Simulation summary

(101)-oriented α-cristobalite SiO₂ with surface chlorine at an areal density of 4.9 × 10¹⁴ cm⁻², one impact of a neutral 25 eV Ar atom, θ = 0°, impact point 0.1 Å from the uppermost Si atom, impact parameter 0.79 Å to an Cl at +1.9 Å and 0.10 Å to an Si at 0 Å relative to the top, Ts = 0 K, depth positive below the highest host atom, negative above / r2SCAN molecular dynamics (remark: one trajectory, not a mean) / potential energy gain after 1.2 fs -0.01 eV / potential energy gain after 7.1 fs 0.10 eV / potential energy gain after 13 fs 1.10 eV / potential energy gain after 19 fs 6.06 eV / potential energy gain after 24.3 fs 10.70 eV / potential energy gain after 29 fs 7.87 eV
bare GaN(10-10), recoil ejection of Ga from the surface, kick along the outward normal to the Ga atom, which has 3 Ga-N bonds to the surface and lies 0.26 Å below the highest atom, 0.99 nm² cell at 0 K, one trajectory after a recoil of 10.3 eV / r2SCAN molecular dynamics / potential energy gain after 98.93 fs 7.39 eV / potential energy gain after 121.38 fs 8.32 eV / potential energy gain after 146.64 fs 8.36 eV